First-principles data

According to a mean-field microkinetic model on RPBE//rev-vdW-DF2 (worse than guessing on published processes), thermal ALD of Mo on Mo(321) using Mo(C<sub>6</sub>H<sub>6</sub>)<sub>2</sub> and O<sub>3</sub> (doses: 10 Pa for 2 s then 100 Pa for 10 s, with 5 s purges) (remark: this model missed its lab check; every site acts as a step edge in the model; the precursor already loosens a ligand as it lands; the model has no sink for the precursor's carbon, so any that stays limits growth; saturation is unsure, as dense layers rebuild the surface; no growth of Mo, with solid Mo4O11 favoured; that may be false, as this functional puts deposition too far uphill) has a net number of Mo atoms deposited per unit area per cycle at 100 °C of 0.00 atoms/nm².